First-principles data

r2SCAN meta-GGA predicts that an O vacancy holding one H in amorphous In-W-Zn oxide (In:W:Zn = 3:1:2) (charge 0, with H bonded to In at 1.82 Å, In at 2.04 Å, and 2.85 Å from the nearest O) (remark: a learned potential made the glass) has a QTAIM charge of H of -0.44 e.